Calculated properties

Crystal & Symmetry & Method & net magnetization [μ_B/atom] \\
\hline
Be$_2$Lu$_2$O$_5$ & #15 & HSE06 & 0.00 \\
Ba2(CO3)(TeO3) & Pm & r2SCAN & 0.00 \\
AgGdS$_2$ & #109 & r2SCAN+rVV10 & 0.00 \\
BLiNi & #14 & r2SCAN & 0.00 \\